formula; space group; case; method; remark; result
alpha-quartz SiO₂; -; hafnium–aluminum complex (Hf_Si–Al_Si), charge 0, spin 1/2, about C1 symmetry, nucleus: O with 1 Al at 1.79 Å and 1 Hf at 2.01 Å, with the most spin; hybrid DFT (HSE06); HSE06, which gave the structure, may spread the hole too far; local p-channel spin population (PAW-sphere projection) 0.542 electrons
pristine hexagonal La₂O₃(0001); -; "F atom (in F4S; bonded to S; F-S 1.58 Å) of reacted SF6 (split into F4S (on La) and 2 × F (on La)), adsorbate coverage of 0.83 per nm²"; r2SCAN on r2SCAN+rVV10 geometries; "other products may be lower; a little less sure, as it converged slowly"; "atoms-in-molecules (AIM) charge on F with the core vacancy present and its charge counted 0.04 e; extra electrons in the adsorbate's Bader volumes with the core hole relative to the ground state (overestimate of charge transfer) 0.15"
bare rutile SnO2(110); -; ordered monolayer of the sulfonic acid C12H26O3S (R-SO3H → RSO3* + H*, R = dodecyl, H* on a surface anion), 3.11 molecules per nm², 2 per cell; rev-vdW-DF2; "this kind of calculation missed its lab check; sensitive to the slab's thickness"; adlayer thickness from the outermost atom of the uncoated surface to that of the adsorbates, disregarding hydrogen 10.3 Å
ZnO; -; nitrogen–silver complex (N_O–Ag_Zn), charge +2, spin 1, about Cs symmetry, nucleus: N with 1 O at 1.26 Å, 1 Zn at 2.05 Å and 1 Ag at 2.13 Å, part of the defect and with the most spin; r2SCAN on HSE06 geometries; in a test radical the isotropic part was over 25% off the all-electron value; "¹⁴N isotropic hyperfine coupling constant 35.4 MHz; dipolar hyperfine coupling T of ¹⁴N (A∥ = A_iso + 2T) -15.8 MHz"
a bilayer of MoSSe (S-Mo-Se from the bottom) on MoSSe (Se-Mo-S from the bottom) in AbA BcB stacking; -; under a vertical pressure of 2 GPa, sites lettered from the bottom, anions in capitals; HSE06 on r2SCAN+rVV10 geometries; not checked against measurements; "energy separation of the two uppermost valence bands at the K point 96 meV; V_top − V_bottom (mean electrostatic potential at each layer's atoms) -89.0 mV"
AlN; -; tantalum substitutional on aluminum (Ta_Al), total magnetization (μB): 2 for q = 0, 3 for q = -1; HISS; -; "configuration coordinate displacement ΔQ for the 0/-1 transition 4.88 amu^½ Å; largest atom displacement on changing charge state, 0/-1 0.33 Å"
surface reaction CH₃CH₂I* → C₂H₅* + I* over Rh(111) at a Me-amd coverage of 2.5 per nm²; -; 1.57 nm² cell, Me-amd: N,N'-dimethylacetamidinate; harmonic transition-state theory on RPBE//rev-vdW-DF2; the reactant is unbound in this method, so this means little; "log10 of the rate constant of the forward reaction in s⁻¹ at 200 °C 3.6; log10 of the rate constant of the forward reaction in s⁻¹ at 300 °C 5.1; log10 of the rate constant of the forward reaction in s⁻¹ at 400 °C 6.1"
a-Si₂N₂O with NH₂, OH and NH at 1.7, 3.4 and 3.4 per nm² respectively, after adsorption of 3.4 HF per nm²; -; 1.18 nm² supercell; rev-vdW-DF2//r2SCAN+rVV10; "a rebuilt layer, which a real surface needn't reach; one patch of a glass that a learned potential made; the starting surface has a lower form"; surface-modification-induced change in vacuum level relative to the electrostatic potential at the slab center -0.21 eV
aqueous [SbOF₄(OH)]²⁻/[SbF₄(OH)]²⁻ couple (2 H⁺ and 2 e⁻ consumed, H₂O released); -; -; r2SCAN-D4/SMD//B3LYP-D4 with 12 explicit outer waters; the method's mean absolute error on like measurements is 0.30 V; standard electrode potential vs SHE 0.52 V
carbon-doped 2H-MoTe₂ (P63/mmc) at a doping level of 5.4×10²⁰ atoms/cm³ (2.08% Te-site substitution); -; bulk layered host at its undoped r2SCAN+rVV10 lattice constants, regularly spaced neutral dopants, without spin-orbit effects; r2SCAN on r2SCAN+rVV10 geometries; not checked against measurements; "band velocity relative to the undoped band's, corrected for the dopant array's band folding, valence band, at the level one hole per dopant would reach 0.29; spectral weight retained by the unfolded valence band at the level one hole per dopant would reach 56 %; C orbital weight in the valence band at EF for one hole per dopant 1.1 %; share of the band on the replaced atom before doping, valence band, at the level that one hole per dopant would reach 0.6 %"
zinc blende ZnO with Sn on 4.17% of the cation sites and compensating vacancies on 4.17% of the cation sites; -; stress-free, one quasi-random Zn44Sn2O48 cell; DFT (r2SCAN); not checked against measurements; a-axis lattice parameter 4.569 Å
amorphous In-Ga-Zn oxide (In:Ga:Zn = 10:1:1); -; "O atom (of a hydroxyl; neighbours In at 2.19 Å (which has 6 O), In at 2.39 Å (6 O), In at 2.42 Å (6 O); H at 0.972 Å; 0.97 Å from the defect) at interstitial H (charge -1; as a hydroxyl; nearest metals In at 2.5 Å, In at 2.6 Å, In at 2.7 Å, In at 2.7 Å and In at 3.0 Å)"; HSE06 ΔSCF on r2SCAN geometries; "a learned potential made the glass; it may ionize in a larger cell; metals trap two of the electrons, and in HSE06 such forms are almost never as stable as charge +1; includes a lasting rearrangement of the glass; without the cell's charged background, about 0.2 eV higher per unit of positive charge"; ΔEB(O 1s) with respect to the pristine-film O average 1.04 eV
2H-WS₂; -; vacancy–carbon complex (V_S–C_S), 2H polytype, at the measured lattice, charge -1, Cs but nearly C3v symmetry, local vibrational mode: the highest of 3; DFT (r2SCAN); -; change in harmonic wavenumber when the defect's carbon-12 atom is replaced by carbon-13 -29.4 cm-1
the reaction MoH2Cp2* → MoHCp2* + H* on Mo(110) precovered with 4.6 NH per nm²; -; 1.75 nm² cell; harmonic transition-state theory on optB88-vdW//rev-vdW-DF2; "the same calculation in rev-vdW-DF2 missed its lab check on clean surfaces' barriers; an adsorbate's ring lies on the surface, and has nearly left its metal; may be too fast, as any rise to the separated fragments isn't counted"; "log10 of the rate constant of the forward reaction in s⁻¹ at 200 °C 12.1; log10 of the rate constant of the forward reaction in s⁻¹ at 300 °C 12.3; log10 of the rate constant of the forward reaction in s⁻¹ at 400 °C 12.5"
3C-SiC; F-43m; Ru on Si's site, net spin 1 μB at charge +1 and 0 μB at charge 0; DFT (r2SCAN); this method missed its lab check; "(+/0) defect level above the top of the valence band 0.55 eV; (+/0) defect level below the bottom of the conduction band 1.17 eV"
gaseous Ti(NH2)2(NMe2)2; -; name: diamidobis(dimethylamido)titanium; binary-encounter-Bethe (BEB) theory on G0W0 levels//ωB97X-D3(BJ); not checked against measurements; "electron-impact total ionization cross section (TICS) at 10 eV 0.878 Å²; electron-impact total ionization cross section (TICS) at 12 eV 2.27 Å²; electron-impact total ionization cross section (TICS) at 15 eV 5.15 Å²; electron-impact total ionization cross section (TICS) at 20 eV 11.3 Å²; electron-impact total ionization cross section (TICS) at 30 eV 19.8 Å²; electron-impact total ionization cross section (TICS) at 50 eV 26.7 Å²"
bare amorphous Al2O3; -; Cl atom (bonded to Al of the surface) of reacted BCl3 (split into BCl2 (on Al and O) and Cl (on Al)), coverage 0.90 per nm²; r2SCAN+rVV10; "one small patch, and a learned potential made the glass; other products may be lower"; "Cl–Al bond length to the surface 2.19 Å; perpendicular height above the outermost heavy atom of the adsorbate-free substrate 0.4 Å"
WO₂Cl₂ on the Si-terminated tetragonal WSi₂(112) surface at an initial Cl coverage of 8.0 atoms/nm²; -; supercell area of 1.24 nm²; optB88-vdW//rev-vdW-DF2; "the same calculation in rev-vdW-DF2 missed its lab check on clean surfaces; the surface itself rearranges; the layer rearranges into a higher form than its reference, and a lower one may exist; an adsorbed state may be short-lived; it may split as it lands; the layer has a lower arrangement that the search missed; may include a further rebuilding of the surface"; change in adsorption energy relative to the clean surface (positive = weaker binding) 2.38 eV
gas-phase reaction Ti(iPr)(OMe)3 → Ti(OMe)3 + iPr; -; -; a collision-limit estimate on r2SCAN-D4//PBE0-D3(BJ); not checked against measurements; "common logarithm of an upper bound on the high-pressure-limit rate constant in s⁻¹ at 200 °C -2.5; common logarithm of an upper bound on the high-pressure-limit rate constant in s⁻¹ at 300 °C 1.5; common logarithm of an upper bound on the high-pressure-limit rate constant in s⁻¹ at 400 °C 4.3"
amorphous Ga2O3; -; "O atom (bonded to 3 Ga; 3.46 Å from the defect) at an O vacancy with one H 2.6 Å away (charge -1; as H on metal; the missing O was bonded to 4 Ga; the metals nearest to the vacant site are Ga at 1.5 Å, Ga at 1.8 Å, Ga at 2.3 Å, Ga at 2.3 Å and Ga at 3.3 Å)"; DFT (r2SCAN); "not checked against measurements; a learned potential made the glass; metals trap two of the electrons; without the cell's charged background, about 0.2 eV higher per unit of positive charge; with the core hole its sign may differ"; "initial-state O 1s core-level shift (CLS) from the mean O binding energy in the defect-free film -0.02 eV; O 1s BE shift (initial state only, same atom, defective minus pristine) -0.27 eV"
amorphous indium-gallium oxide (1:2 In:Ga); -; "Ga atom (bonded to 4 O; 3.68 Å from the defect) at an O vacancy (charge +2; the missing O was bonded to 2 In and 1 Ga; nearest metals Ga at 2.1 Å, In at 2.2 Å, In at 2.4 Å, Ga at 2.9 Å and Ga at 3.4 Å)"; HSE06 on r2SCAN geometries; "such values missed their lab check; a learned potential made the glass"; ⁷¹Ga NMR quadrupolar coupling parameter C_Q 12.4 MHz
hydroxylated (-111) face of monoclinic-phase HfO₂ with singly coordinated OH at 2.3 nm⁻² and bridging OH at 2.3 nm⁻²; -; "band of the bend of OH bonded to two Hf (the higher in wavenumber of 2 such; one mode per cell) at the reacting site before the step O-H* + GaEt3 → O-GaEt2* + C2H6, 1.3 nm² surface cell"; r2SCAN+rVV10; such values missed their lab check in r2SCAN+rVV10; "wave number (harmonic) 1088 cm-1; harmonic frequency of the deuterated isotopologue (D replacing H) 789 cm-1"
m-ZrO₂; -; niobium–carbon complex (Nb_Zr–C_O), charge -1, on the O site with 4 Zr at 2.15 to 2.27 Å, atom: Nb with 1 C at 1.93 Å and 6 O at 2.03 to 2.28 Å, part of the defect; r2SCAN ΔSCF; such values missed their lab check, which had only other elements; "ΔEB(Nb 3d) relative to Nb_Zr (q = +1) -2.19 eV; initial-state component of the Nb 3d XPS chemical shift, referenced to niobium substituting for zirconium in the +1 charge state -1.85 eV; final-state component of the Nb 3d CLS (vs. Nb_Zr with q = +1) -0.34 eV"
the transition state of the gas-phase protolysis Hf(CH3O)4 + PH3 → Hf(CH3O)3(PH2) + CH3OH; -; singlet path; ωB97X-D3(BJ); -; "length of the developing hydrogen–oxygen bond 1.21 Å; H–O Mayer bond order (forming bond) 0.41"
O vacancy holding one H in amorphous In-W oxide (In:W = 5:1); -; mean value over the sites; DD-PBE0; "a learned potential made the glass; not checked against measurements; leaves out levels buried in the valence band, so may be too shallow; some of its traps are shallow in r2SCAN, and may ionise in a larger cell"; Ed − EC (filled KS defect level), q = -1 -1.92 eV
the reaction SiCl3I* → SiCl3* + I* on Ni/Si-terminated NiSi(010) (axes b < a < c); -; -; harmonic transition-state theory on r2SCAN+rVV10//rev-vdW-DF2; the same calculation in rev-vdW-DF2 missed its lab check on barriers; "log10 of the rate constant of the forward reaction in s⁻¹ at 200 °C 9.1; log10 of the rate constant of the forward reaction in s⁻¹ at 300 °C 9.7; log10 of the rate constant of the forward reaction in s⁻¹ at 400 °C 10.1; log10 of the reverse rate constant in s⁻¹ at 300 °C, per site at unit coverages -4.8; log10 of the reaction probability per incident gas molecule at 300 °C -1.4"
Zn_Hf near the a-HfO₂/a-InGa₃Zn₂O₈ interface; -; 1.7 Å deep in the a-HfO₂ layer measured from interface 1, bonded to 6 O; HISS; "one site in one model; a metastable level in HSE06; not converged with the cell's size; the same calculation in HSE06 missed its lab check"; (-1/-2) charge transition level above the VBM of amorphous InGa₃Zn₂O₈ 2.16 eV
reaction Si2H6* → 2 SiH3* on Si-terminated IrSi(011) (axes b < a < c) precovered with 4.4 PF3 per nm²; -; supercell area of 1.57 nm²; harmonic transition-state theory on RPBE//rev-vdW-DF2; "only an estimate, as no saddle converged; further bonds break past the saddle"; log10 of the reactive sticking coefficient at 300 °C, neglecting site blocking by the layer -25.5
hydroxylated (001) face of anatase-phase TiO₂ bearing 4.7 terminal OH groups per square nanometer; -; "C atom (bonded to 3 H and N; one of 4 alike) of intact adsorbed SiMe2(NMe2)2, adsorbate coverage of 0.78 per nm²"; r2SCAN on r2SCAN+rVV10 geometries; "the real surface's full reconstruction is left out; at best metastable, as a reacted form is lower"; "C Bader charge (ground state) 0.33 e; atoms-in-molecules (AIM) charge on C with the core vacancy present and its charge counted -0.81 e; extra electrons in the adsorbate's Bader volumes with the core hole relative to the ground state (overestimate of charge transfer) 0.14; difference between the highest and lowest initial-state C 1s shifts of like atoms 0.21 eV"
clean bixbyite In₂O₃(111) surface; -; "etch step *OH + *OH → *O + H2O(g) (H2O forming from OH and a neighbouring OH; once the site has reacted with 2 HCl), cell area 1.78 nm²"; rev-vdW-DF2//r2SCAN+rVV10; "not checked against measurements; the initial surface may have a lower form"; energy barrier 1.37 eV
AlAs(110) slab, otherwise clean; -; "reaction SH* → S* + H* (decomposition of an adsorbed fragment; the group's H moves to a surface As atom that is three or more bonds from its site, and its S atom bonds to a surface Al atom that is two bonds from its site) at two bonded surface atoms (Al-SH and As-H), cell area 1.36 nm²"; HSE06-D3(BJ)//r2SCAN+rVV10; "r2SCAN+rVV10 missed its lab check on barriers; the products lie above the transition state; the saddle covers only part of the step"; activation energy 0.49 eV
step Ti(CH₃)Cl₃* + H* -> TiCl₃* + CH₄* on Si-terminated C54 TiSi₂(111) at 17.6 H per nm² precoverage; -; supercell area of 1.36 nm²; harmonic transition-state theory on optB88-vdW//rev-vdW-DF2; "the same calculation in rev-vdW-DF2 missed its lab check on clean surfaces' barriers; the surface itself rearranges; the layer rearranges into a higher form than its reference, and a lower one may exist; it may split as it lands; the layer has a lower arrangement that the search missed; the barrier may be far too high, as the path may not begin at the reactant's lowest pose; the search may have missed a lower arrangement of the layer; may include a further rebuilding of the surface; may be too fast, as any rise to the separated fragments isn't counted"; "log10(kf/s⁻¹) at 200 °C, per site at unit coverages -0.9; log10(kf/s⁻¹) at 300 °C, per site at unit coverages 1.7; log10(kf/s⁻¹) at 400 °C, per site at unit coverages 3.6"